DFT results

We ran r2SCAN+rVV10 on a shorted capacitor of tetragonal (P4mm) BaTiO3 (001) between VN(001) electrodes (16 cation planes thick, ending in TiO2 below and BaO above, rock-salt VN strained to fit the film, abrupt single-domain model, polarized away from the top interface, planes counted from the interface that the polarization points away from) (remark: not checked against measurements) and found that its out-of-plane polar cation-anion offset in cation plane 13 is 0.10 Å, its out-of-plane polar cation-anion offset in cation plane 14 is 0.10 Å, its out-of-plane polar cation-anion offset in cation plane 15 is 0.08 Å and its out-of-plane polar cation-anion offset in cation plane 16 is 0.05 Å.